[PBEsol] BaSrF2 [R-3m]: bulk modulus B0 = 37 GPa
[PET-OMat-S+D3(BJ) (machine-learned potential)] rhombohedral As, 2D sheet, 4L: energy of cleavage = 0.83 J/m2